First-principles data

PBEsol + Landauer transport run on Mn-doped Σ3 (112)[11̄0] symmetric tilt grain boundary of fcc Cu, substitutional solute on the Cu site, 1.6 atoms nm⁻² (remark: the same calculation in r2SCAN missed its lab check on pure metals' clean boundaries; the functionals differ widely on the added resistance; what a magnetic solute adds depends strongly on the functional; may not be converged) finished: RA_↑ = 0.217 fΩ m², spin-down channel area-specific resistance = 0.496 fΩ m²
r2SCAN molecular dynamics run on fluorinated wurtzite ZnO(0001), with 5.6 bridging F per nm², recoil ejection of ZnF from the surface, outward normal kick, whole ZnF moiety with shared ligands, anchored by 3 Zn-O, 1 Zn-F and 2 F-Zn bonds, Zn 1.10 Å below the highest atom, 1.08 nm² cell, 0 K (remark: not checked against measurements) finished: estimated residual outward kinetic energy of ZnF₂ after escape, for a recoil energy of 7.32 eV = 1.13 eV, estimated residual outward kinetic energy of ZnF₂ after escape, for a recoil energy of 12.2 eV = 5.32 eV
HSE06 on r2SCAN geometries run on F-43m ZnSe with [Al_Zn] = 1.4×10²¹ cm⁻³ (6.25% of Zn sites), neutral dopants in a periodic supercell, undoped r2SCAN lattice parameters, without SOC (remark: this method missed its lab check) finished: theoretical band-gap change ΔEg for jellium electron doping of the pure host to the same carrier concentration = -0.135 eV
HSE06 run on 4H-SiC, Sc_Si–Be_Si, lowest formation energy configuration for each q (remark: not checked against measurements) finished: hydrostatic strain-induced shift in formation energy for charge state q = -2 at ΔV/V = -1.5%, with EF at the valence band maximum = 169 meV, hydrostatic strain-induced shift in formation energy for charge state q = -2 at ΔV/V = +1.5%, with EF at the valence band maximum = -172 meV, E_form(ε_biax = -2%) − E_form(ε_biax = 0), (001) plane, q = -2, EF = EV = 409 meV, E_form(ε_biax = +2%) − E_form(ε_biax = 0), (001) plane, q = -2, EF = EV = -826 meV, strain-induced shift in formation energy for the lowest-energy defect orientation, uniaxial stress along [100], -1% strain, q = -2, EF = E_VBM = -23 meV, strain-induced shift in formation energy for the lowest-energy defect orientation, uniaxial stress along [100], +1% strain, q = -2, EF = E_VBM = -202 meV
r2SCAN-D4//ωB97X-D3(BJ) run on gas-phase dissociative ionization e⁻ + NbHEt4 → NbHEt3 + C2H5⁺ + 2 e⁻ (remark: not checked against measurements) finished: 0 K thermochemical threshold energy = 10.08 eV
ωB97M-V//ωB97X-D3(BJ) run on gas-phase dissociation V(NtBu)H3⁺ (rearranged) → V(NtBu)H2 + H⁺ (remark: not checked against measurements; unsure, as CCSD(T) disagrees; spin-contaminated; lacks the spin-orbit correction) finished: energy of dissociation at 0 K = 9.49 eV
r2SCAN-D4//rev-vdW-DF2 run on Au(PCl₃)Cl(cr), molecular crystal, sp. gr. P21/c, Z(primitive) = 4 (remark: the same calculation in rev-vdW-DF2 missed its lab check on differences between like compounds; melting and decomposition are ignored) finished: common logarithm of the equilibrium vapor pressure in Pa at 25 °C = -1.6, common logarithm of the equilibrium vapor pressure in Pa at 75 °C = 0.7, common logarithm of the equilibrium vapor pressure in Pa at 125 °C = 2.4, common logarithm of the equilibrium vapor pressure in Pa at 175 °C = 3.8, sublimation temperature at 1 Torr vapor pressure = 388 K
PBE0-D3(BJ) run on gas-phase reaction ZrCl3(OiPr) → ZrCl3(OH) + propene (remark: not checked against measurements) finished: entropy change from reactants to transition state at 298 K and 1 bar, one step = 8 J/(mol K)
PW6B95-D3(BJ)//ωB97X-D3(BJ) run on the product complex of the gas-phase ligand exchange Sn(CH3)4 + AlCl3 → Sn(CH3)3Cl + Al(CH3)Cl2, singlet (remark: not checked against measurements) finished: enthalpy relative to the separated reactants at 298 K = -73.5 kJ mol⁻¹
LAK on r2SCAN geometries run on amorphous In-Zn oxide (In:Zn = 1:3), Zn atom (bonded to 4 O; 3.44 Å from the defect) at an O vacancy (charge +2; the missing O was bonded to 1 In and 3 Zn; nearest metals Zn at 2.1 Å, Zn at 2.1 Å, In at 2.5 Å, Zn at 2.8 Å and In at 3.3 Å) (remark: such values missed their lab check; a learned potential made the glass) finished: electric quadrupole interaction constant C_Q(⁶⁷Zn) = -21.4 MHz
r2SCAN+rVV10//rev-vdW-DF2 run on reaction SiH3N(CH3)2* → N(CH3)2* + SiH3* on Ru/Si-terminated CsCl-type RuSi(110) precovered with 12.3 O per nm², A = 0.97 nm² (remark: the same calculation in rev-vdW-DF2 missed its lab check on clean surfaces' barriers; the surface itself rearranges; the layer rearranges into a lower form than its reference; an adsorbed state may be short-lived; it may split as it lands; counts from the reactant's rearranged layer; the top may be too high, as its layer is in a higher form than the reactant's; the search may have missed a lower arrangement of the layer; may include a further rebuilding of the surface) finished: Ea from the adsorbed reactant = 2.24 eV
r2SCAN with semicore states run on amorphous In-Ga oxide (In:Ga = 2:1), Ga atom (bonded to 5 O at 1.84 to 2.05 Å), defect-free, quenched sample 8 (remark: such values missed their lab check; a learned potential made the glass) finished: NQCC C_Q for Ga-71 = -12.0 MHz
r2SCAN molecular dynamics run on hydroxylated monoclinic HfO2(-111), with 2.3 terminal OH, 2.3 bridging OH and 2.3 H2O per nm², recoil ejection of OH from the surface, COM kick to OH along the outward normal, E_recoil = 8.088 eV, 1 O-Hf bond to slab, group's O at depth 0.56 Å from topmost atom, A_cell = 1.31 nm², T = 0 K, one run (remark: the fragment may still share charge with the slab where its flight was stopped) finished: E_kin,⊥(OH) at t = 5.74 fs = 7.11 eV, E_kin,⊥(OH) at t = 11.95 fs = 5.82 eV, E_kin,⊥(OH) at t = 17.64 fs = 4.97 eV, E_kin,⊥(OH) at t = 25 fs = 4.17 eV, E_kin,⊥(OH) at t = 32.88 fs = 3.49 eV, E_kin,⊥(OH) at t = 41.33 fs = 2.90 eV
PBEsol on HSE06 geometries run on monoclinic ZrO₂, V_O–Ti_Zr, charge 0, spin 1, on the O site with 3 Zr at a mean 2.09 Å, about C1 symmetry, nucleus: Ti with 6 O at 2.04 to 2.28 Å, part of the defect and with the most spin (remark: not checked against measurements; the sign means little, as η is near 1) finished: ⁴⁷Ti QCC = 26.7 MHz
CCSD(T)//ωB97X-D3(BJ) run on gas-phase dissociation PtMe3(NH2) → PtMe2(NH2) + CH3 (remark: not checked against measurements) finished: D_0 = 2.08 eV
r2SCAN-D4/SMD//B3LYP-D4 with 12 explicit outer waters run on the aqueous equilibrium [Zn(H2O)6]²⁺ + C6H15NO3 ⇌ [Zn(C6H15NO3)(H2O)2]²⁺ + 4 H2O, ligand, in any protonation state: triethanolamine (remark: the same calculation in ωB97M-V/SMD missed its lab check; the method's mean absolute error on like measurements is 2.9 log units) finished: decadic logarithm of the complexation constant at 25 °C = 6.7